Computed values

OH⁻-induced splitting of Si(OH)₃-OSi(OH)₃ (SiO₂ model cluster) at its Si–O bond under aqueous conditions, 4 further explicit waters, etchant at 1 mol/L, associative path by ωB97M-V/C-PCM//B3LYP-D4 (remark: this method missed its lab check) → Gibbs free energy of the reactant complex relative to the separated reactants at 25 °C -42.8 kJ mol⁻¹, G(TS1) − ΣG(isolated reactants) at 25 °C (Si–O bond formation and 2 H transfers) 19.9 kJ mol⁻¹, Gibbs free energy of the intermediate (adduct) relative to the separated reactants at 25 °C -5.1 kJ mol⁻¹, Gibbs free energy change ΔG on going from the separated reactants to the second TS (Si–O scission) at 25 °C 16.8 kJ mol⁻¹, relative free energy of the product complex (PC) at 25 °C, with the sum of the isolated reactants set to zero -18.2 kJ mol⁻¹
the aqueous cleavage of the Ga-As bond of Ga(OH)2(H2O)-AsH2 (a cluster model of GaAs) by H2SO4, 3 further explicit waters, etchant at 1 mol/L, its parts already together, a path on which the metal first binds the new group by LC-ωPBE-D3(BJ)/SMD//B3LYP-D4 (remark: this method missed its lab check; includes the metal's uptake of water; the metal may hold too few waters) → Gibbs free energy of the reactant complex relative to the separated reactants at 25 °C -37.1 kJ mol⁻¹, G_rel of the first TS (H transfer) at 25 °C, referenced to the free reactants 7.5 kJ mol⁻¹, Gibbs energy of the first intermediate relative to the separated reactants (with the bond whole and no new group other than water on the metal, 25 °C) -18.8 kJ/mol, ΔG of TS2 vs. separated reactants (Ga–O formation, 25 °C) -13.9 kJ mol⁻¹, relative Gibbs energy ΔG of INT2 (bond uncleaved, incoming non-water group bound to the metal, 25 °C, separated reactants as zero) -40.4 kJ mol⁻¹, G(TS3, Ga-As breaking) − ΣG(isolated reactants) at 25 °C -25.9 kJ mol⁻¹
OH⁻-induced splitting of Ge(SiH₃)(OH)₂-SiH₃ (SiGe model cluster) at its Ge–Si bond under aqueous conditions, 3 further explicit waters, etchant at 1 mol/L, associative path by PBE0-D3(BJ)/SMD//B3LYP-D4 (remark: this method missed its lab check) → Gibbs free energy of the reactant complex relative to the separated reactants at 25 °C 7.0 kJ mol⁻¹, relative Gibbs energy of TS1 (Ge-O bond forming and H transfer, 25 °C, separated reactants taken as zero) 36.6 kJ mol⁻¹, free energy of intermediate 1 (adduct) at 25 °C with respect to the separated reactants 31.9 kJ mol⁻¹, Gibbs free energy change ΔG on going from the separated reactants to the second TS (Ge–Si scission) at 25 °C 72.3 kJ mol⁻¹, G(INT2) − G(separated reactants) at 25 °C (bond broken, new group on the center) 69.7 kJ mol⁻¹, Gibbs energy ΔG of transition state 3 (hydrogen transfer step) with respect to infinitely separated reactants at 25 °C 74.6 kJ mol⁻¹
Si-Si bond oxidation by Br₂ in water (silicon cluster model SiH₂(SiH₃)-SiH₃), 3 further explicit waters, etchant at 1 mol/L, one-step oxidation by ωB97M-V/SMD//B3LYP-D4 (remark: this method missed its lab check) → Gibbs free energy of the reactant complex relative to the separated reactants at 25 °C 30.1 kJ mol⁻¹, Gibbs energy of the transition state relative to the separated reactants (Si-Br forms, Si-O forms, Si-Si breaks and Br-Br breaks, 25 °C) 88.9 kJ/mol, relative free energy of the product complex (PC) at 25 °C, with the sum of the isolated reactants set to zero -281.9 kJ mol⁻¹
Ge(OH)₃–SnH₃ + H2O (aqueous Ge–Sn cleavage, GeSn cluster model), 3 further explicit waters, in pure water, associative path by ωB97M-V/C-PCM//B3LYP-D4 (remark: this method missed its lab check) → Gibbs free energy of the reactant complex relative to the separated reactants at 25 °C 11.7 kJ mol⁻¹, free energy of intermediate 1 (adduct) at 25 °C with respect to the separated reactants 91.2 kJ mol⁻¹, Gibbs free energy change ΔG on going from the separated reactants to the second TS (Ge–Sn scission) at 25 °C 126.0 kJ mol⁻¹, G(INT2) − G(separated reactants) at 25 °C (bond broken, new group on the center) 128.3 kJ mol⁻¹, Gibbs energy ΔG of transition state 3 (hydrogen transfer step) with respect to infinitely separated reactants at 25 °C 135.1 kJ mol⁻¹, relative free energy of the product complex (PC) at 25 °C, with the sum of the isolated reactants set to zero 30.6 kJ mol⁻¹
reaction of Si(OH)₃-OH with HCl in water that breaks the Si-O bond, 3 further explicit waters, etchant at 1 mol/L, its parts already together, associative path by ωB97M-V/C-PCM//B3LYP-D4 (remark: this method missed its lab check) → Gibbs free energy of the reactant complex relative to the separated reactants at 25 °C 14.9 kJ mol⁻¹, G(TS1) − ΣG(isolated reactants) at 25 °C (Si–Cl bond formation and 2 H transfers) 51.8 kJ mol⁻¹, Gibbs free energy of the intermediate (adduct) relative to the separated reactants at 25 °C 50.5 kJ mol⁻¹, Gibbs free energy change ΔG on going from the separated reactants to the second TS (Si–O scission) at 25 °C 70.8 kJ mol⁻¹, relative free energy of the product complex (PC) at 25 °C, with the sum of the isolated reactants set to zero 37.5 kJ mol⁻¹
the aqueous oxidation of the Ge-H bond of GeH(GeH3)2-H (a cluster model of germanium) by HO2⁻, no further explicit waters, etchant at 1 mol/L, one-step oxidation by PBE0-D3(BJ)/SMD//B3LYP-D4 (remark: this method missed its lab check; with so few waters the separated reactants lie too high, so the etchant seems too reactive) → Gibbs free energy of the reactant complex relative to the separated reactants at 25 °C 25.2 kJ mol⁻¹, transition-state free energy relative to infinitely separated reactants at 25 °C (Ge–O and H–O bonds form as Ge–H and O–O bonds break) 84.7 kJ mol⁻¹, relative free energy of the product complex (PC) at 25 °C, with the sum of the isolated reactants set to zero -342.9 kJ mol⁻¹
aqueous cleavage of the Si-O bond of Si(CH3)3-OSiH3 (a cluster model of a low-k organosilicate) by water (helped by H2PO4⁻), 3 further explicit waters, etchant at 1 mol/L, direct path with no adduct by r2SCAN-D4/SMD//B3LYP-D4 (remark: this method missed its lab check) → Gibbs free energy of the reactant complex relative to the separated reactants at 25 °C 19.1 kJ mol⁻¹, relative free energy of the TS (Si-O formation, Si-O cleavage and 4 H transfers, separated reactants = 0, 25 °C) 130.9 kJ mol⁻¹, relative free energy of the product complex (PC) at 25 °C, with the sum of the isolated reactants set to zero 25.1 kJ mol⁻¹
HF₂⁻-induced splitting of Si(OH)₃-N(CH₃)₂ (SiCN model cluster) at its Si–N bond under aqueous conditions, 3 further explicit waters, etchant at 1 mol/L, associative path by r2SCAN-D4/SMD//B3LYP-D4 (remark: this method missed its lab check) → Gibbs free energy of the reactant complex relative to the separated reactants at 25 °C -24.1 kJ mol⁻¹, ΔG_TS1 relative to the sum of the isolated reactants (Si–F bond making, T = 25 °C) 4.0 kJ mol⁻¹, Gibbs free energy of the intermediate (adduct) relative to the separated reactants at 25 °C -46.6 kJ mol⁻¹, relative Gibbs energy of TS2 (Si-N cleavage and H transfer, 25 °C, separated reactants = 0) -44.4 kJ mol⁻¹, relative free energy of the product complex (PC) at 25 °C, with the sum of the isolated reactants set to zero -83.7 kJ mol⁻¹
aqueous cleavage of the Si-O bond of Si(SiH3)3-OH (a cluster model of silicon) by HF2⁻, 3 further explicit waters, etchant at 1 mol/L, associative path by LC-ωPBE-D3(BJ)/SMD//B3LYP-D4 (remark: this method missed its lab check) → Gibbs free energy of the reactant complex relative to the separated reactants at 25 °C 22.4 kJ mol⁻¹, G(TS1) − ΣG(isolated reactants) at 25 °C (Si–F bond formation and 2 H transfers) 61.9 kJ mol⁻¹, Gibbs free energy of the intermediate (adduct) relative to the separated reactants at 25 °C 47.4 kJ mol⁻¹, relative free energy of the product complex (PC) at 25 °C, with the sum of the isolated reactants set to zero 10.7 kJ mol⁻¹
the aqueous oxidation of the Si-H bond of Si(AsH2)(SiH3)(OH)-H (a cluster model of silicon with arsenic) by HO2⁻, 3 further explicit waters, etchant at 1 mol/L, multistep oxidation by PBE0-D3(BJ)/SMD//B3LYP-D4 (remark: this method missed its lab check) → Gibbs free energy of the reactant complex relative to the separated reactants at 25 °C -16.0 kJ mol⁻¹, ΔG_TS1 relative to the sum of the isolated reactants (Si–O bond making, T = 25 °C) 22.7 kJ mol⁻¹, Gibbs free energy of the intermediate (adduct) relative to the separated reactants at 25 °C -4.1 kJ mol⁻¹, ΔG(isolated reactants → TS2) at 25 °C (H-O forms while Si-H and O-O break in TS2) 48.0 kJ mol⁻¹, relative free energy of the product complex (PC) at 25 °C, with the sum of the isolated reactants set to zero -449.2 kJ mol⁻¹
the aqueous cleavage of the Hf-O bond of Hf(OH)3-OTi(OH)3 (a cluster model of doped or mixed HfO2) by acid hydrolysis with H3O⁺, 3 further explicit waters, etchant at 1 mol/L, hydrolysis by LC-ωPBE-D3(BJ)/SMD//B3LYP-D4 (remark: this method missed its lab check; includes the metal's uptake of water; the metal may hold too few waters; forms with a further bridge, which can be much lower, were left out) → Gibbs free energy of the reactant complex relative to the separated reactants at 25 °C -70.9 kJ mol⁻¹, Gibbs free energy of activation for Hf–O bond cleavage at 25 °C relative to the separated reactants 5.6 kJ mol⁻¹, relative free energy of the product complex (PC) at 25 °C, with the sum of the isolated reactants set to zero -46.9 kJ mol⁻¹
rupture of the Ti–N linkage of Ti(OH)₃-NH₂, a molecular model of the oxidised titanium nitride surface, by the F⁻ anion in aqueous medium, 3 further explicit waters, etchant at 1 mol/L, a path on which the metal first binds the new group by DLPNO-CCSD(T)/CBS//B3LYP-D4 plus ωB97M-V/SMD solvation (remark: this method missed its lab check; includes the metal's uptake of water; the metal may hold too few waters) → Gibbs free energy of the reactant complex relative to the separated reactants at 25 °C 5.1 kJ mol⁻¹, ΔG_TS1 relative to the sum of the isolated reactants (Ti–F bond making, T = 25 °C) 15.6 kJ mol⁻¹, G(intermediate) − G(separated reactants) at 25 °C (bond intact, new non-aqua ligand on the metal) -26.1 kJ mol⁻¹, Gibbs free energy change ΔG on going from the separated reactants to the second TS (Ti–N scission) at 25 °C 7.2 kJ mol⁻¹, relative free energy of the product complex (PC) at 25 °C, with the sum of the isolated reactants set to zero -9.3 kJ mol⁻¹
F⁻ attack on a GeH(GeH₃)₂-SiH₃ cluster representing SiGe with Ge–Si bond rupture in aqueous medium, 3 further explicit waters, etchant at 1 mol/L, direct path with no adduct by PBE0-D3(BJ)/SMD//B3LYP-D4 (remark: this method missed its lab check) → Gibbs free energy of the reactant complex relative to the separated reactants at 25 °C 30.8 kJ mol⁻¹, Gibbs energy of the first intermediate relative to the separated reactants (with the bond broken and a new group on the center, 25 °C) 170.8 kJ/mol, G(INT2) − G(separated reactants) at 25 °C (bond broken, new group on the center) 177.3 kJ mol⁻¹, Gibbs energy ΔG of transition state 3 (hydrogen transfer step) with respect to infinitely separated reactants at 25 °C 179.5 kJ mol⁻¹, relative free energy of the product complex (PC) at 25 °C, with the sum of the isolated reactants set to zero 82.3 kJ mol⁻¹
aqueous SiF₃-OSi(OH)₃ + H₃PO₄ reaction (Si–O cleavage, SiO₂ cluster model), 3 further explicit waters, etchant at 1 mol/L, associative path by ωB97M-V/SMD//B3LYP-D4 (remark: this method missed its lab check) → Gibbs free energy of the reactant complex relative to the separated reactants at 25 °C 18.3 kJ mol⁻¹, relative Gibbs energy of TS1 (Si-O bond forming and H transfer, 25 °C, separated reactants taken as zero) 18.4 kJ mol⁻¹, free energy of intermediate 1 (adduct) at 25 °C with respect to the separated reactants 6.7 kJ mol⁻¹, ΔG of TS2 vs. separated reactants (Si–O formation, 25 °C) 33.3 kJ mol⁻¹, ΔG(IM2) relative to isolated reactants (adduct, T = 25 °C) 16.5 kJ mol⁻¹, Gibbs free energy change for forming the third intermediate (adduct) from the isolated reactants at 25 °C 18.5 kJ mol⁻¹
the aqueous oxidation of the Si-Si bond of Si(SiH3)3-SiH3 (a cluster model of silicon) by peracetic acid, 3 further explicit waters, etchant at 1 mol/L, one-step oxidation by r2SCAN-D4/SMD//B3LYP-D4 (remark: this method missed its lab check) → Gibbs free energy of the reactant complex relative to the separated reactants at 25 °C 24.6 kJ mol⁻¹, Gibbs energy of the transition state relative to the separated reactants (2 Si-O bonds form, Si-Si breaks, O-O breaks and 3 H transfers, 25 °C) 69.3 kJ/mol, relative free energy of the product complex (PC) at 25 °C, with the sum of the isolated reactants set to zero -425.6 kJ mol⁻¹